DFT results

Compound  Space group  Case  Functional  Remark  Result
Bi2FeAlO6  R3  Ge substituting for Al, 1 in 4  PBEsol  -  net spin magnetisation per cell 19 Bohr magnetons; max. atomic spin moment ms 3.888 Bohr magnetons
ZnSiN2  R3m  Cu atom occupying a Zn lattice site, site fraction 1/7  PBE+D3(BJ)  doubtful  net spin magnetisation per cell 0.999 Bohr magnetons; max. atomic spin moment ms 0.320 Bohr magnetons
cubic perovskite MgRbF3  -  Sr atom occupying a Rb lattice site, with 25% strontium  PW91  doubtful  net spin magnetisation per cell 0.332 Bohr magnetons; max. atomic spin moment ms 0.012 Bohr magnetons
HgPt2Fe  P4/mmm  neutral Hg monovacancy, calculated in a cell of 32 atoms  r²SCAN  doubtful  net spin magnetisation per cell 32.13 Bohr magnetons
ordered GaTe0.5Se0.5  P63mc  neutral Ga on the Te site, calculated in a cell of 32 atoms  PBE+D3  doubtful: the moment doesn't fit the electron count, so bands are partly filled on this k-mesh  net spin magnetisation per cell 0.778 Bohr magnetons; max. atomic spin moment ms 0.225 Bohr magnetons
ordered Mg0.25Cd0.75S  P21/m  P atom occupying a S lattice site (next to 6 Cd), site fraction 1/16  PBEsol  doubtful: the moment doesn't fit the electron count, so bands are partly filled on this k-mesh  net spin magnetisation per cell 0.778 Bohr magnetons; max. atomic spin moment ms 0.166 Bohr magnetons
ordered CdS0.75Te0.25  P3m1  Sb atom occupying a S lattice site (site 2 of 3), site fraction 1/12  PBEsol  doubtful: the moment doesn't fit the electron count, so bands are partly filled on this k-mesh  net spin magnetisation per cell 0.558 Bohr magnetons; max. atomic spin moment ms 0.072 Bohr magnetons
NiSr2TeO6  I4/m  La atom occupying a Sr lattice site, site fraction 1/10  r2SCAN+rVV10  not the ground state  net spin magnetisation per cell 9.074 Bohr magnetons; max. atomic spin moment ms 1.576 Bohr magnetons
Ge3Si3N8  R3  neutral Ge vacancy, 28-atom cell  r²SCAN  -  net spin magnetisation per cell 4 Bohr magnetons; max. atomic spin moment ms 0.568 Bohr magnetons
high-temperature tetragonal NbPO5  -  Ge atom occupying a P lattice site, site fraction 1/4  PBE  doubtful  net spin magnetisation per cell 0.004 Bohr magnetons; max. atomic spin moment ms 0.000 Bohr magnetons
GaAlCu2O4  P-3m1  neutral Al monovacancy, calculated in a cell of 32 atoms  PBE  -  net spin magnetisation per cell 3 Bohr magnetons; max. atomic spin moment ms 0.240 Bohr magnetons
CoSb3  Im-3  neutral Co-on-Sb antisite, 32-atom cell  r²SCAN  -  net spin magnetisation per cell 2 Bohr magnetons; max. atomic spin moment ms 2.043 Bohr magnetons
Co7Ir3  P3m1  Ni atom occupying a Co lattice site (site 6 of 7), with 4.76% nickel  PBEsol  doubtful: differences from other cells or methods may come from unequal k-meshes, smearings or other settings  net spin magnetisation per cell 33.74 Bohr magnetons
alpha-quartz GeO2  -  Al atom occupying a Ge lattice site, with 16.7% aluminum  LDA  -  net spin magnetisation per cell 1 Bohr magnetons; max. atomic spin moment ms 0.270 Bohr magnetons
WMoSe4  P-3m1  Sc substituting for W, 1 in 6  LDA  doubtful  net spin magnetisation per cell 0.001 Bohr magnetons; max. atomic spin moment ms 0.000 Bohr magnetons
RuTaSb  F-43m  neutral Ru on the Sb site, calculated in a cell of 24 atoms  PBE  doubtful: the moment doesn't fit the electron count, so bands are partly filled on this k-mesh  net spin magnetisation per cell 0.785 Bohr magnetons; max. atomic spin moment ms 0.273 Bohr magnetons
ordered Sn0.5Si0.5O2  C2221  P atom occupying an O lattice site (site 1 of 2), with 12.5% phosphorus  PBEsol+D3(BJ)  -  net spin magnetisation per cell 1 Bohr magnetons; max. atomic spin moment ms 0.311 Bohr magnetons
NbVO5  Cc  N substituting for O (site 3 of 5), 5% N  PBE+U  -  net spin magnetisation per cell 1 Bohr magnetons; max. atomic spin moment ms 0.664 Bohr magnetons
marcasite FeS2  -  neutral S on the Fe site, calculated in a cell of 24 atoms  r2SCAN+rVV10  doubtful: the moment doesn't fit the electron count, so bands are partly filled on this k-mesh  net spin magnetisation per cell 1.748 Bohr magnetons; max. atomic spin moment ms 0.314 Bohr magnetons
HfTiO4  P-421m  neutral F interstitial, 24-atom cell  PBE  -  net spin magnetisation per cell 1 Bohr magnetons; max. atomic spin moment ms 0.387 Bohr magnetons
γ-Ge3N4  Fd-3m  C atom occupying a N lattice site, with 12.5% carbon  SCAN  -  net spin magnetisation per cell 1 Bohr magnetons; max. atomic spin moment ms 0.207 Bohr magnetons
TlBaSiH  P3m1  neutral H monovacancy, calculated in a cell of 36 atoms  PBEsol  doubtful  net spin magnetisation per cell 0.171 Bohr magnetons; max. atomic spin moment ms 0.010 Bohr magnetons
Ga7Te10  R32  neutral Ga monovacancy (site 1 of 3), calculated in a cell of 34 atoms  PBE+D4  -  net spin magnetisation per cell 0.997 Bohr magnetons; max. atomic spin moment ms 0.061 Bohr magnetons
rutile-type CaBr2  P42/mnm  neutral interstitial Cu, calculated in a cell of 24 atoms  PBE  -  net spin magnetisation per cell 1 Bohr magnetons; max. atomic spin moment ms 0.719 Bohr magnetons